DFT results

* Ti$_2$WSi$_6$ [C222]: PBEsol formation enthalpy -0.61 eV/atom